First-principles data

Crystal & Space group & System & Theory & Remark & Result \\
\hline
hydroxylated monoclinic HfO2(001), with 7.6 bridging OH per nm² & - & etch step *Hf + *OH + HF(g) + NH3(g) → *Hf-F + H2O(g) + NH3(g) (HF turning OH into H2O, with NH3 as the proton's relay), 1.06 nm² cell & ωB97M-V//r2SCAN+rVV10 & not checked against measurements; a barrierless path may exist; a higher saddle may lie on the way; the saddle covers only a later part of the step & energy barrier from the start of the reaction path 0.46 eV; transition-state energy relative to the separated reactants -1.44 eV \\
iPr-amd adsorbed on Al-terminated NiAl(100) & - & iPr-amd: N,N'-diisopropylacetamidinate & r2SCAN+rVV10//rev-vdW-DF2 & the same calculation in rev-vdW-DF2 missed its lab check & formation energy relative to CH$_4$(g), NH$_3$(g) and H$_2$(g) 4.70 eV \\
V2AlC & P63/mmc & Cr on V's site & optB86b-vdW on r2SCAN geometries & - & local magnetic moment on Cr 0 Bohr magnetons \\
HF-induced Si–Si bond scission in the silicon model cluster SiH(SiH$_3$)$_2$–SiH$_3$ in the aqueous phase & - & 1 M etchant, +6 explicit H2O, direct reaction, no adduct formed & B3LYP-D4/C-PCM & this method missed its lab check & Gibbs free energy increase at 25 °C between the two points that define the ωB97M-V barrier 141.0 kJ mol⁻¹ \\